Computed values

r2SCAN gives BaGeSi in Pmmm an E$_{f}$ of -0.48 eV per atom. r2SCAN gives AlFe$_{5}$Zr$_{2}$B$_{2}$ in Pbam an E$_{f}$ of -0.28 eV per atom. r2SCAN predicts that ZnRh$_{2}$Ba$_{3}$ in P2$_{1}$/c has an E$_{f}$ of -0.30 eV per atom. r2SCAN gives SnPtBa$_{2}$O$_{6}$ in R$\bar{3}$m an E$_{f}$ of -2.04 eV per atom. r2SCAN gives Ca3InN in Pm-3m an E$_{f}$ of -0.78 eV per atom. r2SCAN predicts that CrCu$_{4}$Se$_{4}$ in I$\bar{4}$2m has an E$_{f}$ of -0.29 eV per atom. r2SCAN predicts that Ca$_{8}$P$_{5}$H in I$\bar{4}$ has an E$_{f}$ of -1.24 eV per atom. r2SCAN predicts that CuDyCaSe$_{3}$ in Cmcm has an E$_{f}$ of -1.74 eV per atom.